Simulation summary

Zr₃CBi in Cmcm, orthorhombic (face: (0 1 0), rich: Bi) was studied in r²SCAN+rVV10, where its surface formation energy of the most stable termination of the (010) facet at the upper limit of the bismuth chemical potential equals 0.59 J/m^2 and its work function of the energetically preferred (010) termination in the bismuth-rich limit equals 4.53 eV.